Relaxed structures from a DFT study of Cu on Ag's site at the 1/2⟨110⟩ edge dislocation in Ag (Fm-3m)

They can include metastable forms and reference structures, such as a clean host or a free molecule. Learned potentials proposed many of the starting structures, and made any amorphous part.

The defect in the dipole's cell (Ag743Cu), relaxed in PBEsol with the first 502 atoms held:
744
Lattice="44.7243 0 0 0.0742 28.0606 2.4825 0 0 9.93" pbc="T T T"
Ag 2.851 1.278 0.74
Ag 17.828 1.309 0.727
Ag 5.831 1.37 0.713
Ag 8.823 1.406 0.7
Ag 11.834 1.407 0.698
Ag 14.84 1.382 0.706
Ag 21.371 8.113 0.733
Ag 35.686 0.871 0.828
Ag 38.652 0.923 0.821
Ag 41.619 1.02 0.801
Ag 44.594 1.149 0.772
Ag 20.813 1.187 0.76
Ag 2.205 8.219 0.763
Ag 18.615 8.267 0.823
Ag 4.942 8.344 0.886
Ag 15.89 8.344 0.969
Ag 7.666 8.354 1.034
Ag 10.408 8.318 1.119
Ag 13.159 8.323 1.093
Ag 7.291 3.689 1.427
Ag 10.323 3.689 1.405
Ag 13.361 3.683 1.412
Ag 16.388 3.652 1.448
Ag 22.384 3.413 1.539
Ag 1.283 3.509 1.516
Ag 19.396 3.549 1.497
Ag 4.277 3.631 1.471
Ag 36.99 10.206 1.524
Ag 39.812 10.262 1.542
Ag 28.304 3.215 1.581
Ag 31.247 3.175 1.585
Ag 34.188 3.17 1.587
Ag 37.128 3.201 1.586
Ag 25.353 3.294 1.567
Ag 40.073 3.27 1.574
Ag 43.03 3.377 1.551
Ag 42.62 10.367 1.566
Ag 0.684 10.513 1.605
Ag 20.121 10.562 1.635
Ag 3.462 10.659 1.667
Ag 6.243 10.733 1.748
Ag 17.342 10.686 1.708
Ag 42.49 17.479 1.653
Ag 0.55 17.631 1.697
Ag 3.353 17.748 1.724
Ag 6.171 17.817 1.743
Ag 14.646 17.824 1.748
Ag 9.02 10.729 1.817
Ag 11.79 10.718 1.832
Ag 14.562 10.723 1.789
Ag 8.997 17.844 1.758
Ag 11.822 17.844 1.761
Ag 8.808 5.973 2.09
Ag 11.844 5.965 2.076
Ag 14.892 5.957 2.115
Ag 17.975 5.896 2.209
Ag 5.738 5.956 2.161
Ag 41.464 5.625 2.344
Ag 23.972 5.651 2.331
Ag 44.409 5.737 2.311
Ag 21.005 5.773 2.288
Ag 2.676 5.865 2.253
Ag 29.819 5.511 2.363
Ag 32.726 5.492 2.366
Ag 35.631 5.503 2.367
Ag 38.542 5.545 2.361
Ag 26.904 5.562 2.354
Ag 38.371 12.588 2.378
Ag 41.173 12.672 2.41
Ag 43.964 12.809 2.443
Ag 7.437 27.154 2.445
Ag 10.408 27.176 2.444
Ag 13.383 27.163 2.445
Ag 2.026 12.96 2.481
Ag 18.78 12.996 2.5
Ag 4.818 13.067 2.527
Ag 40.976 19.775 2.482
Ag 40.269 26.726 2.541
Ag 43.249 26.849 2.509
Ag 1.503 26.981 2.479
Ag 19.326 27.015 2.471
Ag 4.472 27.089 2.455
Ag 16.354 27.112 2.452
Ag 7.614 13.105 2.576
Ag 10.404 13.104 2.605
Ag 13.193 13.098 2.594
Ag 15.985 13.076 2.55
Ag 43.745 19.926 2.555
Ag 1.839 20.052 2.575
Ag 4.688 20.14 2.578
Ag 7.549 20.188 2.581
Ag 10.413 20.203 2.584
Ag 13.275 20.193 2.583
Ag 16.134 20.155 2.579
Ag 1.36 1.215 3.238
Ag 4.34 1.331 3.207
Ag 19.32 1.252 3.226
Ag 7.325 1.394 3.187
Ag 10.328 1.41 3.181
Ag 13.339 1.399 3.183
Ag 16.335 1.353 3.197
Ag 31.307 7.837 3.17
Ag 34.17 7.833 3.171
Ag 25.595 7.933 3.179
Ag 28.447 7.867 3.174
Ag 37.033 7.854 3.174
Ag 39.893 7.911 3.177
Ag 22.768 8.042 3.195
Ag 42.737 8.008 3.181
Ag 0.821 8.142 3.21
Ag 39.749 14.986 3.238
Ag 37.169 0.891 3.308
Ag 40.134 0.966 3.295
Ag 43.105 1.082 3.269
Ag 19.987 8.192 3.252
Ag 3.578 8.291 3.299
Ag 42.539 15.107 3.282
Ag 0.601 15.26 3.319
Ag 17.251 8.322 3.375
Ag 6.304 8.363 3.445
Ag 3.395 15.386 3.351
Ag 17.415 15.407 3.36
Ag 6.198 15.457 3.383
Ag 9.004 15.478 3.409
Ag 11.808 15.476 3.415
Ag 14.612 15.46 3.395
Ag 0.195 22.325 3.434
Ag 3.134 22.431 3.405
Ag 6.052 22.502 3.391
Ag 8.961 22.537 3.387
Ag 11.866 22.54 3.388
Ag 14.774 22.515 3.392
Ag 14.527 8.338 3.522
Ag 41.941 22.197 3.485
Ag 9.034 8.334 3.572
Ag 11.785 8.315 3.603
Ag 5.781 3.67 3.93
Ag 8.806 3.692 3.894
Ag 11.843 3.686 3.887
Ag 14.876 3.675 3.91
Ag 23.871 3.349 4.037
Ag 41.549 3.32 4.047
Ag 44.516 3.442 4.017
Ag 20.892 3.481 4.002
Ag 2.778 3.575 3.977
Ag 17.894 3.609 3.955
Ag 35.578 10.193 3.999
Ag 38.402 10.228 4.015
Ag 41.218 10.309 4.035
Ag 26.83 3.249 4.058
Ag 29.776 3.19 4.066
Ag 32.718 3.168 4.068
Ag 35.658 3.181 4.069
Ag 38.599 3.23 4.064
Ag 44.016 10.436 4.065
Ag 21.511 10.482 4.09
Ag 2.073 10.59 4.115
Ag 41.101 17.405 4.104
Ag 18.733 10.634 4.151
Ag 4.852 10.708 4.189
Ag 15.952 10.715 4.233
Ag 43.88 17.557 4.16
Ag 1.949 17.695 4.195
Ag 4.76 17.789 4.216
Ag 7.584 17.835 4.234
Ag 10.41 17.846 4.244
Ag 13.234 17.837 4.239
Ag 16.056 17.802 4.22
Ag 43.327 24.556 4.23
Ag 1.575 24.684 4.197
Ag 4.529 24.784 4.176
Ag 7.472 24.844 4.168
Ag 16.298 24.805 4.175
Ag 10.412 24.866 4.168
Ag 13.353 24.854 4.169
Ag 7.633 10.738 4.27
Ag 10.406 10.721 4.314
Ag 13.175 10.72 4.3
Ag 40.337 24.427 4.273
Ag 16.433 5.937 4.64
Ag 7.278 5.972 4.6
Ag 10.327 5.968 4.559
Ag 13.363 5.963 4.571
Ag 19.499 5.839 4.736
Ag 4.199 5.92 4.693
Ag 28.363 5.532 4.842
Ag 31.273 5.498 4.847
Ag 34.178 5.494 4.849
Ag 37.086 5.52 4.848
Ag 25.441 5.602 4.827
Ag 40.001 5.581 4.837
Ag 22.495 5.708 4.795
Ag 42.932 5.678 4.812
Ag 1.173 5.801 4.769
Ag 39.773 12.623 4.877
Ag 42.57 12.736 4.909
Ag 0.633 12.886 4.944
Ag 2.988 27.04 4.948
Ag 5.954 27.127 4.931
Ag 14.869 27.143 4.93
Ag 17.839 27.069 4.942
Ag 8.922 27.17 4.926
Ag 11.896 27.174 4.927
Ag 3.421 13.022 4.986
Ag 17.383 13.045 5.007
Ag 6.216 13.094 5.035
Ag 42.354 19.851 5.01
Ag 38.779 26.68 5.037
Ag 41.759 26.784 5.008
Ag 44.739 26.916 4.976
Ag 9.01 13.107 5.078
Ag 11.798 13.101 5.087
Ag 14.588 13.092 5.058
Ag 0.425 19.994 5.052
Ag 3.261 20.101 5.06
Ag 6.118 20.168 5.062
Ag 8.981 20.199 5.065
Ag 11.844 20.201 5.067
Ag 14.705 20.178 5.064
Ag 44.594 1.149 5.736
Ag 20.813 1.187 5.725
Ag 2.851 1.278 5.705
Ag 17.828 1.309 5.692
Ag 5.831 1.37 5.678
Ag 8.823 1.406 5.665
Ag 11.834 1.407 5.663
Ag 14.84 1.382 5.671
Ag 29.877 7.848 5.654
Ag 32.739 7.832 5.652
Ag 35.602 7.84 5.655
Ag 27.019 7.895 5.659
Ag 38.464 7.878 5.658
Ag 24.177 7.982 5.667
Ag 41.318 7.954 5.66
Ag 21.371 8.113 5.698
Ag 44.147 8.07 5.673
Ag 2.206 8.219 5.728
Ag 41.145 15.039 5.744
Ag 35.686 0.87 5.793
Ag 38.651 0.923 5.786
Ag 41.619 1.02 5.766
Ag 18.615 8.267 5.788
Ag 43.932 15.184 5.784
Ag 1.997 15.329 5.818
Ag 4.796 15.429 5.849
Ag 4.942 8.344 5.851
Ag 15.89 8.344 5.934
Ag 16.013 15.44 5.86
Ag 7.601 15.472 5.88
Ag 10.407 15.479 5.898
Ag 13.21 15.471 5.89
Ag 43.437 22.262 5.939
Ag 1.668 22.382 5.9
Ag 4.594 22.471 5.879
Ag 7.507 22.523 5.871
Ag 10.414 22.542 5.87
Ag 13.32 22.531 5.872
Ag 16.231 22.489 5.879
Ag 7.666 8.354 5.999
Ag 40.428 22.137 6.005
Ag 10.408 8.318 6.084
Ag 13.159 8.323 6.058
Ag 4.277 3.631 6.436
Ag 7.291 3.689 6.392
Ag 10.324 3.689 6.37
Ag 13.361 3.683 6.378
Ag 16.388 3.652 6.413
Ag 28.304 3.215 6.546
Ag 25.353 3.294 6.532
Ag 40.073 3.27 6.54
Ag 22.384 3.413 6.504
Ag 43.03 3.377 6.516
Ag 1.283 3.509 6.481
Ag 19.396 3.549 6.462
Ag 36.99 10.206 6.489
Ag 39.812 10.262 6.507
Ag 42.62 10.367 6.531
Ag 31.247 3.175 6.55
Ag 34.188 3.17 6.552
Ag 37.128 3.201 6.55
Ag 0.684 10.512 6.57
Ag 20.121 10.562 6.6
Ag 3.462 10.659 6.632
Ag 42.49 17.479 6.618
Ag 8.942 24.859 6.65
Ag 6.243 10.733 6.713
Ag 17.343 10.687 6.673
Ag 0.55 17.631 6.662
Ag 3.353 17.748 6.689
Ag 6.171 17.817 6.708
Ag 8.997 17.844 6.723
Ag 11.822 17.844 6.725
Ag 14.646 17.824 6.713
Ag 41.834 24.489 6.733
Ag 0.092 24.622 6.695
Ag 3.054 24.738 6.667
Ag 6.001 24.819 6.653
Ag 14.825 24.834 6.654
Ag 17.773 24.765 6.664
Ag 11.883 24.864 6.651
Ag 9.02 10.73 6.781
Ag 11.79 10.718 6.797
Ag 14.563 10.723 6.754
Ag 11.843 5.965 7.041
Ag 5.738 5.956 7.126
Ag 8.807 5.973 7.055
Ag 14.893 5.957 7.08
Ag 2.676 5.865 7.218
Ag 17.974 5.896 7.174
Ag 29.819 5.511 7.328
Ag 32.726 5.492 7.331
Ag 35.631 5.503 7.332
Ag 38.542 5.546 7.326
Ag 26.904 5.562 7.319
Ag 41.464 5.625 7.309
Ag 23.972 5.651 7.296
Ag 44.409 5.737 7.276
Ag 21.005 5.773 7.252
Ag 38.371 12.589 7.343
Ag 41.173 12.673 7.375
Ag 43.964 12.809 7.408
Ag 2.026 12.96 7.446
Ag 40.976 19.775 7.447
Ag 1.503 26.981 7.444
Ag 19.326 27.015 7.436
Ag 4.472 27.089 7.42
Ag 16.354 27.112 7.416
Ag 7.437 27.154 7.41
Ag 10.408 27.176 7.409
Ag 13.383 27.163 7.411
Ag 18.78 12.996 7.465
Ag 4.818 13.067 7.492
Ag 7.614 13.105 7.541
Ag 15.985 13.076 7.515
Ag 43.745 19.926 7.52
Ag 1.839 20.052 7.54
Ag 4.688 20.14 7.543
Ag 7.549 20.188 7.546
Ag 10.413 20.203 7.549
Ag 13.275 20.193 7.548
Ag 16.134 20.155 7.544
Ag 40.269 26.726 7.506
Ag 43.249 26.849 7.474
Ag 10.404 13.104 7.57
Ag 13.192 13.098 7.559
Ag 10.327 1.41 8.146
Ag 13.339 1.398 8.148
Ag 31.307 7.837 8.135
Ag 34.17 7.833 8.136
Ag 25.595 7.933 8.144
Ag 28.447 7.867 8.139
Ag 37.033 7.854 8.139
Ag 39.893 7.911 8.141
Ag 42.737 8.008 8.146
Ag 43.105 1.082 8.234
Ag 1.36 1.215 8.203
Ag 4.34 1.331 8.172
Ag 19.32 1.252 8.191
Ag 7.325 1.394 8.152
Ag 16.335 1.353 8.162
Ag 22.768 8.043 8.16
Ag 0.821 8.142 8.175
Ag 19.987 8.192 8.217
Ag 39.749 14.986 8.203
Ag 42.539 15.107 8.247
Ag 37.169 0.891 8.273
Ag 40.134 0.966 8.26
Ag 3.578 8.291 8.264
Ag 17.251 8.322 8.34
Ag 0.601 15.26 8.284
Ag 3.395 15.386 8.316
Ag 17.414 15.407 8.325
Ag 6.198 15.457 8.348
Ag 6.304 8.363 8.41
Ag 9.004 15.478 8.374
Ag 11.808 15.476 8.38
Ag 14.612 15.46 8.36
Ag 41.941 22.198 8.45
Ag 0.196 22.325 8.399
Ag 3.134 22.43 8.37
Ag 6.052 22.502 8.356
Ag 8.961 22.537 8.352
Ag 11.866 22.54 8.353
Ag 14.774 22.515 8.357
Ag 9.034 8.333 8.537
Ag 14.527 8.338 8.487
Ag 11.785 8.315 8.568
Ag 2.778 3.575 8.942
Ag 17.894 3.609 8.92
Ag 5.782 3.67 8.895
Ag 8.805 3.692 8.86
Ag 11.843 3.686 8.852
Ag 14.877 3.675 8.874
Ag 26.83 3.249 9.023
Ag 29.776 3.19 9.031
Ag 32.718 3.168 9.033
Ag 35.658 3.181 9.034
Ag 38.599 3.23 9.029
Ag 23.871 3.349 9.002
Ag 41.55 3.319 9.012
Ag 44.516 3.442 8.982
Ag 20.893 3.481 8.967
Ag 35.578 10.193 8.964
Ag 38.402 10.228 8.98
Ag 41.218 10.309 9
Ag 44.016 10.436 9.03
Ag 21.51 10.483 9.055
Ag 2.073 10.59 9.08
Ag 18.732 10.634 9.116
Ag 41.101 17.405 9.068
Ag 43.88 17.557 9.124
Ag 4.529 24.783 9.141
Ag 7.472 24.844 9.133
Ag 16.298 24.805 9.14
Ag 10.413 24.866 9.133
Ag 13.353 24.854 9.134
Ag 4.852 10.708 9.154
Ag 7.633 10.737 9.235
Ag 15.952 10.715 9.198
Ag 1.949 17.695 9.159
Ag 4.761 17.789 9.18
Ag 7.584 17.835 9.198
Ag 10.41 17.847 9.208
Ag 13.234 17.837 9.203
Ag 16.056 17.802 9.184
Ag 40.337 24.427 9.238
Ag 43.327 24.556 9.195
Ag 1.575 24.684 9.162
Ag 10.405 10.721 9.279
Ag 13.175 10.721 9.265
Ag 10.328 5.968 9.524
Ag 13.363 5.963 9.535
Ag 16.434 5.937 9.606
Ag 7.278 5.973 9.566
Ag 1.173 5.801 9.734
Ag 19.5 5.839 9.701
Ag 4.199 5.92 9.658
Ag 28.363 5.532 9.807
Ag 31.273 5.498 9.812
Ag 34.178 5.494 9.814
Ag 37.086 5.52 9.813
Ag 25.441 5.602 9.792
Ag 40.001 5.581 9.802
Ag 22.495 5.708 9.76
Ag 42.932 5.678 9.777
Ag 39.773 12.623 9.842
Ag 42.57 12.736 9.874
Ag 0.633 12.886 9.909
Ag 44.739 26.916 9.94
Ag 2.988 27.04 9.912
Ag 5.954 27.127 9.895
Ag 14.869 27.143 9.894
Ag 17.839 27.069 9.906
Ag 8.921 27.17 9.89
Ag 11.896 27.174 9.892
Ag 3.421 13.022 9.951
Ag 17.383 13.045 9.972
Ag 6.216 13.094 10
Ag 9.01 13.106 10.043
Ag 14.588 13.092 10.023
Ag 42.354 19.851 9.974
Ag 0.425 19.994 10.016
Ag 3.261 20.101 10.024
Ag 6.118 20.168 10.026
Ag 8.981 20.199 10.029
Ag 11.844 20.201 10.031
Ag 14.705 20.178 10.028
Ag 38.779 26.68 10.001
Ag 41.759 26.784 9.972
Ag 11.798 13.101 10.052
Ag 29.877 7.848 10.619
Ag 32.739 7.832 10.617
Ag 35.602 7.84 10.62
Ag 27.019 7.895 10.624
Ag 38.464 7.878 10.623
Ag 24.177 7.982 10.632
Ag 41.318 7.954 10.625
Ag 44.147 8.07 10.638
Ag 41.145 15.039 10.708
Ag 43.932 15.184 10.748
Ag 1.997 15.329 10.782
Ag 4.796 15.429 10.813
Ag 16.014 15.439 10.824
Ag 7.601 15.472 10.844
Ag 4.595 22.471 10.843
Ag 7.507 22.523 10.835
Ag 10.414 22.542 10.834
Ag 13.32 22.531 10.836
Ag 16.231 22.489 10.843
Ag 10.406 15.479 10.862
Ag 13.21 15.471 10.854
Ag 43.437 22.262 10.903
Ag 1.668 22.382 10.864
Ag 40.428 22.137 10.969
Ag 3.054 24.739 11.631
Ag 6.002 24.819 11.617
Ag 14.825 24.834 11.618
Ag 17.773 24.765 11.628
Ag 8.943 24.859 11.614
Ag 11.883 24.864 11.615
Ag 41.834 24.489 11.697
Ag 0.092 24.622 11.659
Ag 26.769 0.941 0.814
Ag 29.735 0.876 0.825
Ag 32.707 0.854 0.825
Ag 23.798 1.05 0.789
Ag 28.517 10.222 1.529
Ag 31.339 10.194 1.513
Ag 34.165 10.188 1.512
Ag 25.702 10.29 1.553
Ag 22.903 10.408 1.585
Ag 39.712 17.346 1.583
Ag 25.836 17.373 1.597
Ag 23.063 17.523 1.664
Ag 20.276 17.667 1.704
Ag 17.467 17.769 1.728
Ag 30.008 19.71 2.15
Ag 32.763 19.722 2.137
Ag 35.514 19.693 2.2
Ag 32.761 12.556 2.338
Ag 35.566 12.558 2.349
Ag 38.243 19.677 2.343
Ag 27.154 12.613 2.386
Ag 29.958 12.57 2.353
Ag 24.356 12.709 2.423
Ag 27.324 19.669 2.37
Ag 21.568 12.856 2.46
Ag 24.603 19.812 2.507
Ag 25.296 26.746 2.525
Ag 22.306 26.885 2.498
Ag 21.823 19.963 2.56
Ag 18.992 20.078 2.575
Ag 31.26 26.617 2.567
Ag 34.281 26.624 2.568
Ag 37.284 26.648 2.562
Ag 28.271 26.654 2.556
Ag 31.375 14.932 3.153
Ag 34.163 14.928 3.151
Ag 36.954 14.933 3.187
Ag 25.788 15.012 3.248
Ag 28.583 14.951 3.19
Ag 28.252 0.904 3.305
Ag 31.221 0.861 3.308
Ag 34.196 0.857 3.309
Ag 25.283 0.994 3.287
Ag 22.305 1.118 3.257
Ag 23.001 15.152 3.293
Ag 20.214 15.3 3.329
Ag 20.625 22.356 3.425
Ag 17.691 22.452 3.401
Ag 26.641 22.101 3.539
Ag 23.595 22.232 3.469
Ag 29.714 22.058 3.635
Ag 38.893 22.092 3.57
Ag 32.77 22.068 3.677
Ag 35.814 22.061 3.651
Ag 30.004 17.311 3.942
Ag 32.775 17.314 3.918
Ag 35.543 17.301 3.947
Ag 27.107 10.249 4.023
Ag 29.927 10.204 4.002
Ag 32.752 10.188 3.993
Ag 27.228 17.325 4.035
Ag 38.321 17.31 4.024
Ag 24.3 10.342 4.051
Ag 24.454 17.446 4.12
Ag 21.673 17.6 4.17
Ag 18.874 17.724 4.2
Ag 22.221 24.592 4.218
Ag 19.25 24.715 4.19
Ag 31.241 24.337 4.338
Ag 34.292 24.342 4.342
Ag 28.217 24.359 4.308
Ag 37.325 24.352 4.316
Ag 25.218 24.453 4.25
Ag 31.397 19.714 4.624
Ag 34.147 19.711 4.639
Ag 36.883 19.675 4.749
Ag 31.359 12.558 4.825
Ag 34.163 12.554 4.823
Ag 36.969 12.568 4.845
Ag 28.681 19.678 4.769
Ag 28.555 12.584 4.851
Ag 25.754 12.652 4.889
Ag 22.962 12.781 4.925
Ag 25.974 19.742 4.949
Ag 39.608 19.711 4.901
Ag 20.176 12.932 4.962
Ag 23.219 19.893 5.027
Ag 29.766 26.634 5.05
Ag 32.772 26.618 5.05
Ag 35.786 26.631 5.049
Ag 26.78 26.702 5.028
Ag 23.8 26.816 4.993
Ag 20.814 26.953 4.966
Ag 20.411 20.026 5.055
Ag 17.566 20.121 5.06
Ag 29.979 14.935 5.65
Ag 32.768 14.929 5.63
Ag 35.557 14.928 5.648
Ag 27.186 14.971 5.704
Ag 38.352 14.951 5.695
Ag 26.77 0.942 5.781
Ag 29.737 0.876 5.79
Ag 32.708 0.854 5.791
Ag 23.794 1.054 5.757
Ag 24.397 15.081 5.756
Ag 21.61 15.231 5.795
Ag 18.817 15.362 5.827
Ag 22.102 22.299 5.926
Ag 19.154 22.409 5.894
Ag 25.098 22.173 5.978
Ag 28.164 22.075 6.079
Ag 37.349 22.068 6.1
Ag 31.234 22.055 6.154
Ag 34.286 22.063 6.152
Ag 31.389 17.307 6.405
Ag 34.157 17.309 6.408
Ag 28.516 10.223 6.495
Ag 31.339 10.194 6.479
Ag 34.164 10.189 6.477
Ag 25.702 10.291 6.519
Ag 28.618 17.305 6.468
Ag 36.93 17.298 6.465
Ag 39.712 17.346 6.549
Ag 22.903 10.41 6.551
Ag 25.848 17.384 6.568
Ag 23.07 17.527 6.632
Ag 20.279 17.669 6.67
Ag 17.469 17.769 6.694
Ag 23.713 24.527 6.717
Ag 20.732 24.658 6.685
Ag 29.725 24.332 6.815
Ag 32.764 24.337 6.824
Ag 35.809 24.342 6.815
Ag 26.709 24.406 6.763
Ag 38.834 24.379 6.778
Ag 32.771 19.717 7.106
Ag 30.039 19.674 7.182
Ag 35.517 19.693 7.168
Ag 29.957 12.573 7.32
Ag 32.76 12.559 7.304
Ag 35.565 12.559 7.314
Ag 38.245 19.677 7.309
Ag 27.155 12.615 7.354
Ag 24.358 12.714 7.39
Ag 21.569 12.858 7.425
Ag 27.362 19.702 7.393
Ag 24.617 19.822 7.478
Ag 21.828 19.966 7.53
Ag 18.994 20.079 7.542
Ag 31.266 26.619 7.533
Ag 34.28 26.621 7.533
Ag 37.284 26.648 7.527
Ag 28.273 26.658 7.524
Ag 25.287 26.758 7.496
Ag 22.305 26.887 7.462
Ag 31.37 14.944 8.121
Ag 34.159 14.932 8.117
Ag 22.304 1.119 8.224
Ag 36.952 14.934 8.152
Ag 25.793 15.027 8.216
Ag 28.584 14.959 8.162
Ag 28.253 0.902 8.269
Ag 31.221 0.86 8.273
Ag 34.195 0.856 8.273
Ag 25.285 0.99 8.251
Ag 23.004 15.157 8.259
Ag 20.214 15.302 8.294
Ag 23.59 22.238 8.431
Ag 20.624 22.357 8.39
Ag 17.69 22.452 8.367
Ag 26.609 22.13 8.501
Ag 38.893 22.093 8.535
Ag 29.676 21.998 8.623
Ag 32.761 22.061 8.636
Ag 35.811 22.061 8.616
Ag 29.99 17.343 8.924
Ag 32.762 17.325 8.884
Ag 35.537 17.303 8.913
Ag 29.927 10.206 8.967
Ag 32.751 10.19 8.958
Ag 24.3 10.344 9.015
Ag 27.108 10.251 8.988
Ag 38.319 17.311 8.989
Ag 27.242 17.359 9.009
Ag 24.464 17.457 9.085
Ag 21.679 17.602 9.135
Ag 18.876 17.724 9.164
Ag 25.204 24.463 9.226
Ag 22.218 24.595 9.184
Ag 19.249 24.715 9.156
Ag 28.222 24.343 9.27
Ag 31.231 24.323 9.296
Ag 34.285 24.339 9.305
Ag 37.324 24.351 9.281
Ag 31.341 19.726 9.608
Ag 34.126 19.713 9.604
Cu 28.69 19.627 9.734
Ag 36.874 19.675 9.713
Ag 28.556 12.589 9.817
Ag 31.359 12.564 9.79
Ag 34.163 12.556 9.788
Ag 36.969 12.568 9.81
Ag 25.755 12.657 9.853
Ag 22.961 12.78 9.889
Ag 20.175 12.932 9.927
Ag 39.605 19.711 9.865
Ag 26.047 19.758 9.896
Ag 20.813 26.954 9.931
Ag 23.248 19.895 9.989
Ag 20.421 20.026 10.018
Ag 17.569 20.121 10.025
Ag 29.766 26.629 10.012
Ag 32.768 26.614 10.014
Ag 35.784 26.629 10.014
Ag 26.784 26.693 9.992
Ag 23.795 26.82 9.963
Ag 29.98 14.946 10.617
Ag 32.769 14.933 10.594
Ag 35.557 14.928 10.613
Ag 27.187 14.98 10.668
Ag 38.352 14.951 10.659
Ag 24.393 15.078 10.719
Ag 21.608 15.229 10.759
Ag 18.816 15.361 10.791
Ag 25.098 22.162 10.948
Ag 22.105 22.295 10.89
Ag 19.156 22.408 10.859
Ag 28.178 21.985 11.004
Ag 31.259 22.074 11.114
Ag 34.288 22.065 11.116
Ag 37.35 22.067 11.063
Ag 28.619 17.33 11.422
Ag 31.391 17.315 11.376
Ag 34.157 17.311 11.372
Ag 36.93 17.298 11.429
Ag 26.728 24.372 11.719
Ag 38.833 24.379 11.742
Ag 23.714 24.522 11.684
Ag 20.733 24.656 11.651
Ag 29.711 24.323 11.766
Ag 32.769 24.346 11.791
Ag 35.81 24.342 11.779
